{"formula": "CSi3", "sg": "R3m, rhombohedral", "xc": "PBE+D4", "remark": "doubtful: it includes the strain energy of another functional's geometry", "E_f [eV atom⁻¹]": 0.24}
{"formula": "Ca4OF6", "sg": "P42/nmc", "xc": "BLYP", "remark": "doubtful: it includes the strain energy of another functional's geometry", "E_f [eV atom⁻¹]": -3.87}
{"formula": "Ca3ZnF8", "sg": "Pm-3m, cubic", "xc": "r2SCAN meta-GGA", "E_f [eV atom⁻¹]": -3.77}
{"formula": "hexagonal Pd2Ge", "sg": "P-62m", "xc": "DFT (PBEsol)", "E_f [eV atom⁻¹]": -0.58}